{"compound": "clean Si(111)-2×2 with adatoms", "system": "band of the antisymmetric Si-H stretch of SiH3 bonded to Si (4 modes per cell) at the reacting site after the step Si2H6(g) → SiH3* + SiH3* (at an adatom and the nearest rest atom (bare Si and bare Si)), cell area 1.5 nm²", "method": "r2SCAN+rVV10", "remark": "the product may have lower forms", "ν̃_harm of the band's lowest-wavenumber component [cm-1]": 2202, "ω_harm (highest mode of the band) [cm-1]": 2216}
{"compound": "OH-terminated α-cristobalite SiO2(101) with 4.9 single Si-OH groups per nm²", "system": "band of the rock of CH3 bonded to O (6 modes per cell) at the reacting site after the step O-H* + Hf(OMe)4 → O-Hf(OMe)3* + MeOH, cell area 1.6 nm²", "method": "r2SCAN+rVV10", "remark": "such values missed their lab check in r2SCAN+rVV10; the product may have lower forms", "ν̃_harm of the band's lowest-wavenumber component [cm-1]": 1174, "ω_harm (highest mode of the band) [cm-1]": 1189}
{"compound": "β-Si3N4(0001) surface terminated with 6.0 NH2 and 6.0 NH per nm²", "system": "band of the twist of CH2 bonded to C and N (3 modes per cell) at the reacting site after the step N-H* + Hf(NEtMe)4 → N-Hf(NEtMe)3* + HNEtMe, cell area 1.5 nm²", "method": "r2SCAN+rVV10", "remark": "such values missed their lab check in r2SCAN+rVV10; the product may have lower forms", "ν̃_harm of the band's lowest-wavenumber component [cm-1]": 1292, "ω_harm (highest mode of the band) [cm-1]": 1336}
{"compound": "AlN(0001) with a full mixed monolayer on the first-layer Al atoms (75% OH, 25% H2O)", "system": "band of the wag of OH2 bonded to Al (the higher in wavenumber of 2 such; 2 modes per cell), cell area 1.0 nm²", "method": "r2SCAN+rVV10", "remark": "the slab has an unscreened polarization field; noisy force constants", "ν̃_harm of the band's lowest-wavenumber component [cm-1]": 1047, "ω_harm (highest mode of the band) [cm-1]": 1068}
{"compound": "hydroxylated m-HfO2(-111) surface (OH coverage: 2.3 nm⁻² terminal, 2.3 nm⁻² bridging)", "system": "band of the skeletal bend at Hf bonded to seven O (mixed with the skeletal bend at Mo bonded to Cl and four O; 3 modes per cell) at the reacting site after the step O-H* + MoO2Cl2 → O-MoO2Cl* + HCl, cell area 1.3 nm²", "method": "r2SCAN+rVV10", "remark": "such values missed their lab check in r2SCAN+rVV10; the product may have lower forms; less sure, as it couples to atoms that were held", "ν̃_harm of the band's lowest-wavenumber component [cm-1]": 503, "ω_harm (highest mode of the band) [cm-1]": 541, "harmonic infrared absorption frequency for surface-normal polarisation [cm-1]": 506}
{"compound": "hydroxylated α-Al2O3(0001) surface with 15.3 bridging OH groups per nm²", "system": "band of the bend of OH bonded to two Al and Mo (2 modes per cell) at the reacting site after the step O-H* + O-MoF5* → (O)2MoF4* + HF (earlier: MoF6 binds at O-H and loses F as HF), cell area 1.4 nm²", "method": "r2SCAN+rVV10", "remark": "such values missed their lab check in r2SCAN+rVV10; the product may have lower forms; less sure, as it couples to atoms that were held", "ν̃_harm of the band's lowest-wavenumber component [cm-1]": 684, "ω_harm (highest mode of the band) [cm-1]": 689}
{"compound": "otherwise H-terminated Ge(110)", "system": "band of the bend of GeH bonded to three Ge (2 modes per cell) at the reacting site before the step GeH4(g) → GeH3* + H* (at two bonded surface atoms (bare Ge and bare Ge)), cell area 1.4 nm²", "method": "r2SCAN+rVV10", "ν̃_harm of the band's lowest-wavenumber component [cm-1]": 566, "ω_harm (highest mode of the band) [cm-1]": 580}